a free-standing (111) film of 6 cation layers cut from polar orthorhombic (Pca21) ZrO2 (polar axis c, with 1 × (OH⁻ added on the positive face and H⁺ added on the negative face), doped with 2 Al for Zr and 1 O vacancy per 46 Å² cell, dopants in the middle layers) was studied in r²SCAN on r²SCAN+rVV10 geometries (remark: not checked against measurements), where its solution energy (taking up corundum and giving off monoclinic ZrO2) equals 1.240 eV per Al.